Compound & Symmetry & Case & Theory & Remark & Result & experiment \\
\hline
KLi3TiS4 & P-43m, #215 & - & LDA & - & volume per atom 23.7 Å^3/atom & - \\
Lu2PdAg & P4/mmm, #123 & - & BEEF-vdW & - & enthalpy of formation -0.58 eV/atom & - \\
InGaZnO4 (IGZO) & R3m, #160 & +1% biaxial strain in the (10-10) plane & HSEsol & - & theoretical electronic band gap 2.74 eV & unstrained InGaZnO4 (phase not stated): band gap = 3.4 eV \\
MgCdZn3Te5 & R3m & - & r²SCAN+rVV10 & - & hole eff. mass (directional harmonic avg.) 0.332 mₑ & - \\
ScRh3 & Pm-3m, #221 & on the lattice of TaRh3 & HSE06 & without LO-TO splitting & highest-frequency Γ mode without LO–TO splitting 257 cm⁻¹ & - \\
YAlO3 & Pmc21 & - & HISS+SOC & - & theoretical minimum vertical band gap 6.958 eV & - \\
W3VC4 & Amm2, #38 & - & r2SCAN & - & crystallographic density Dx 13.32 g/cm3; avg. NN distance rNN 2.169 angstrom; a-axis length 2.897 angstrom; b 5.594 angstrom; c-axis lattice parameter 10.01 angstrom; ⟨d⟩ from the V site to its 6 NNs 2.169 angstrom & - \\
IrPdCuGa & F-43m, #216 & at 2.5 GPa & PBEsol & - & volume per atom 13.2 Å^3/atom & - \\
NaLi3Cl2I2 & C2, #5 & - & LDA & - & electron band mass 0.38 mₑ & - \\
Au2CdGeSe2Te2 & Fmm2, #42 & on the lattice of Ag2CdGeSe2Te2 & LDA & - & average DOS within approximately ±0.2 eV of the Fermi level 0.163 states/eV per atom & - \\
AuAg3 & I4/mmm, #139 & -2% biaxial strain in the (001) plane & MACE-MPA-0 (machine-learned potential) & - & min. optical phonon freq. at Γ (imag. as negative) 80.71 cm⁻¹ & - \\
MgSbAs & Pna21, #33 & - & optPBE-vdW & - & polycrystalline P-wave velocity 3.799 km s⁻¹; transverse wave speed cT in a polycrystalline solid 1.939 km s⁻¹; Debye characteristic temperature from elastic data 203.7 K & - \\
tetradymite-type Bi2Te2Se & R-3m & +3.6% shear strain between [11-20] and [1-100] & HSE06+D3(BJ) & - & min. optical phonon freq. at Γ (imag. as negative) 39.89 cm⁻¹ & - \\
Ag4Au4SeS3 & Cm, #8 & - & HSE06 & - & theoretical electronic band gap 1.51 eV & - \\
Ge5SSe3Te & R3m, #160 & - & vdW-DF-C09 & doubtful: it includes the strain energy of another functional's geometry & enthalpy of formation -0.28 eV/atom & - \\
MgLa2SnO6 & R-3, #148 & +1.6% uniaxial strain along [0001] & optPBE-vdW & - & volume per atom 13.4 Å^3/atom & - \\